Computed values

Formula	Symmetry	System	Method	Remark	Result
Li$_{2}$AgAsS$_{4}$	I$\bar{4}$2m	-	r2SCAN meta-GGA	-	ΔH$_{f}$ -0.71 eV/atom
In$_{3}$Nb$_{2}$HfTi$_{6}$	Cmmm	(001) biaxial strain, ε$_{∥}$ = +2.4%, ε$_{⊥}$ = 0	HSE06 hybrid DFT	-	DOS near E$_{F}$ (about ±0.4 eV) 0.759 states/eV per atom; E(ε) − E(0) 17.49 meV atom⁻¹; ⟨σ$_{∥}$⟩ (tension positive) 5.864 GPa
Sn$_{3}$RuSr	I4mm	-	DFT (PBEsol)	-	lowest ω$_{opt}$(Γ) (< 0 if imaginary) 62.03 1/cm
WHfSe$_{4}$	C2/m	-	r2SCAN+rVV10	-	crystal density 8.304 g cm⁻³; mean nearest-neighbor separation 2.581 Å; a 13.89 Å; lattice parameter b 3.532 Å; cell length c 6.131 Å; conventional unit cell angle β 115.6 deg
SnGa$_{2}$MgN$_{4}$	I$\bar{4}$2m	-	HSE06 hybrid DFT	-	calculated lowest direct band-gap energy E$_{dir}$ 2.437 eV; directionally averaged hole effective mass (harmonic mean) 0.433 m_0; G$_{VRH}$ 86.11 GPa; Hill Young's modulus E$_{H}$ 220.2 GPa; elastic stiffness constant C$_{11}$ 225.1 GPa; elastic stiffness constant C$_{12}$ 133.3 GPa
CoRh$_{4}$	I4/m	-	DFT (PBEsol)	-	average volume per atom 13.0 Å3/atom
BSi$_{2}$Sb	I$\bar{4}$2d	-	optB88-vdW	doubtful: it includes the strain energy of another functional's geometry	ΔH$_{f}$ 0.15 eV/atom
Fe2CuAl3	P4/mmm	-1.5% uniaxial strain along [110]	DFT (PBEsol)	-	magnetization M 0.07 μB per atom
WAl$_{2}$O$_{6}$	P$\bar{3}$1m	-1.2% (0001) biaxial strain	r2SCAN meta-GGA	without LO-TO splitting	maximum zone-center phonon frequency (no LO-TO splitting) 895 1/cm
CdSrBaAs$_{2}$	Cmc2$_{1}$	-	HSE06 hybrid DFT	-	calculated electronic band gap 1.24 eV
Sc$_{3}$SbSe$_{2}$Te$_{4}$	R3m	-	HSE06+D3(BJ)	-	ΔH$_{f}$ -1.25 eV/atom
Sc$_{2}$S$_{2}$O$_{6}$ClF	Pm	-	r2SCAN meta-GGA	-	average volume per atom 16.1 Å3/atom
Ba$_{4}$O$_{3}$	P$\bar{4}$3m	(111) biaxial strain, ε$_{∥}$ = +3.6%, ε$_{⊥}$ = 0	DFT-LDA	-	E(ε) − E(0) 17.92 meV atom⁻¹; ⟨σ$_{∥}$⟩ (tension positive) 2.690 GPa
solid hydrogen peroxide (HO)	P41212	at 4 GPa	r2SCAN+D3(BJ)	without LO-TO splitting	maximum zone-center phonon frequency (no LO-TO splitting) 3283 1/cm
AlHg$_{2}$LiSe$_{4}$	I$\bar{4}$	+2% (110) biaxial strain	DFT (PBEsol)	-	average volume per atom 26.1 Å3/atom
Si$_{2}$SnGe	Fmm2	-	optB86b-vdW	-	DOS near E$_{F}$ (about ±0.4 eV) 0.068 states/eV per atom